Calculated properties

[r²SCAN] Ba₂CaO₂Cl₂ in I4/mmm, No. 139: mean Bader charge (Ba) = 1.55 e, mean Bader charge (Ca) = 1.51 e, mean Bader charge (O) = -1.48 e, mean Bader charge (Cl) = -0.83 e
[r2SCAN+U] Ba₃SrY₈Cu₄O₂₀ in Pm, No. 6: mean Bader charge (Ba) = 1.54 e, mean Bader charge (Sr) = 1.62 e, mean Bader charge (Y) = 2.19 e, mean Bader charge (Cu) = 1.07 e, mean Bader charge (O) = -1.40 e
[r²SCAN] ScMg₃ in Pm3̄m, No. 221: mean Bader charge (Sc) = 0.88 e, mean Bader charge (Mg) = -0.29 e
[r²SCAN] CdZnGe2As4 in I-4: mean Bader charge (Cd) = 0.53 e, mean Bader charge (Zn) = 0.59 e, mean Bader charge (Ge) = 0.53 e, mean Bader charge (As) = -0.55 e
[r²SCAN] Ru₃Ga₂Al in Cmmm, No. 65: mean Bader charge (Ru) = -1.04 e, mean Bader charge (Ga) = 0.52 e, mean Bader charge (Al) = 2.07 e
[r²SCAN] SrTiRhP2 in I-4m2: mean Bader charge (Sr) = 1.46 e, mean Bader charge (Ti) = 1.49 e, mean Bader charge (Rh) = -0.53 e, mean Bader charge (P) = -1.21 e
[r²SCAN] ordered La₂In₀.₇₅Ga₀.₂₅ in Cmc2₁, No. 36: mean Bader charge (La) = 0.89 e, mean Bader charge (In) = -1.79 e, mean Bader charge (Ga) = -1.79 e
[r²SCAN] Ti₃NbRh₄ in Pmma, No. 51: mean Bader charge (Ti) = 1.42 e, mean Bader charge (Nb) = 1.12 e, mean Bader charge (Rh) = -1.35 e
[r²SCAN] RhPt₇ in Fm3̄m, No. 225: mean Bader charge (Rh) = 0.28 e, mean Bader charge (Pt) = -0.04 e
[r²SCAN] TaRuIrZn in F-43m: mean Bader charge (Ta) = 1.58 e, mean Bader charge (Ru) = -0.64 e, mean Bader charge (Ir) = -1.35 e, mean Bader charge (Zn) = 0.42 e
[r2SCAN+rVV10] Th₅PSe₄ in I4/mmm, No. 139: mean Bader charge (Th) = 1.71 e, mean Bader charge (P) = -2.00 e, mean Bader charge (Se) = -1.64 e
[r²SCAN] Ti₂RhIr₅ in Pbam, No. 55: mean Bader charge (Ti) = 1.63 e, mean Bader charge (Rh) = -0.33 e, mean Bader charge (Ir) = -0.59 e
[r²SCAN] HfPtGa in P6̄2c, No. 190: mean Bader charge (Hf) = 1.82 e, mean Bader charge (Pt) = -1.94 e, mean Bader charge (Ga) = 0.12 e
[r2SCAN+rVV10] Rb₄Ac₃PuS₈ in R3̄m, No. 166: mean Bader charge (Rb) = 0.80 e, mean Bader charge (Ac) = 2.06 e, mean Bader charge (Pu) = 1.86 e, mean Bader charge (S) = -1.40 e
[r²SCAN] Ag₄Au₂Sn in C2/m, No. 12: mean Bader charge (Ag) = 0.08 e, mean Bader charge (Au) = -0.42 e, mean Bader charge (Sn) = 0.51 e
[r²SCAN] PtAg₂Au in C2/m, No. 12: mean Bader charge (Pt) = -0.28 e, mean Bader charge (Ag) = 0.21 e, mean Bader charge (Au) = -0.13 e
[r²SCAN] K₂Cu₃US₅ in Cmcm, No. 63: mean Bader charge (K) = 0.83 e, mean Bader charge (Cu) = 0.50 e, mean Bader charge (U) = 2.09 e, mean Bader charge (S) = -1.05 e
[r²SCAN] VFePt₂ in P4/mmm, No. 123: mean Bader charge (V) = 1.17 e, mean Bader charge (Fe) = 0.70 e, mean Bader charge (Pt) = -0.94 e
[r²SCAN] PrNiZn in P6̄2m, No. 189: mean Bader charge (Pr) = 1.29 e, mean Bader charge (Ni) = -0.97 e, mean Bader charge (Zn) = -0.32 e
[r²SCAN] Y₂₀Si₁₂C in P2/m, No. 10: mean Bader charge (Y) = 1.51 e, mean Bader charge (Si) = -2.24 e, mean Bader charge (C) = -2.52 e
[r2SCAN+rVV10] MgTe in P4/nmm: mean Bader charge (Mg) = 1.61 e, mean Bader charge (Te) = -1.61 e
[r2SCAN+rVV10] ZrC5H5Br3 in P-1: mean Bader charge (Zr) = 2.16 e, mean Bader charge (C) = -0.17 e, mean Bader charge (H) = 0.11 e, mean Bader charge (Br) = -0.61 e
[r²SCAN] Y₅In₂As in I4/mcm, No. 140: mean Bader charge (Y) = 1.31 e, mean Bader charge (In) = -2.13 e, mean Bader charge (As) = -2.02 e
[r2SCAN+rVV10] RaP₃ in C2/m, No. 12: mean Bader charge (Ra) = 1.43 e, mean Bader charge (P) = -0.48 e
[r²SCAN] YPdZn in Cmcm, No. 63: mean Bader charge (Y) = 1.65 e, mean Bader charge (Pd) = -1.43 e, mean Bader charge (Zn) = -0.21 e
[r²SCAN] Nb₆WRh in Pm3̄, No. 200: mean Bader charge (Nb) = 0.53 e, mean Bader charge (W) = -1.36 e, mean Bader charge (Rh) = -1.80 e
[r²SCAN] SrEuO(BO₃) in Pnma, No. 62: mean Bader charge (Sr) = 1.64 e, mean Bader charge (Eu) = 2.07 e, mean Bader charge (B) = 2.40 e, mean Bader charge (O) = -1.53 e
[r2SCAN+rVV10] C₁₃H₁₃NO₂ in P2₁, No. 4: mean Bader charge (C) = 0.16 e, mean Bader charge (H) = 0.12 e, mean Bader charge (O) = -1.18 e, mean Bader charge (N) = -1.26 e
[r²SCAN] CuSnVS₄ in Imma, No. 74: mean Bader charge (Cu) = 0.61 e, mean Bader charge (Sn) = 1.65 e, mean Bader charge (V) = 1.54 e, mean Bader charge (S) = -0.95 e
[r2SCAN+U] MnCrF₄ in P2₁/c, No. 14: mean Bader charge (Mn) = 1.67 e, mean Bader charge (Cr) = 1.61 e, mean Bader charge (F) = -0.82 e
[r2SCAN+U] Li₃Mg₂MoO₆ in C2/m, No. 12: mean Bader charge (Li) = 0.90 e, mean Bader charge (Mg) = 1.75 e, mean Bader charge (Mo) = 2.61 e, mean Bader charge (O) = -1.47 e
[r²SCAN] SmMnSbO in P4/nmm, No. 129: mean Bader charge (Sm) = 2.06 e, mean Bader charge (Mn) = 0.62 e, mean Bader charge (Sb) = -1.27 e, mean Bader charge (O) = -1.40 e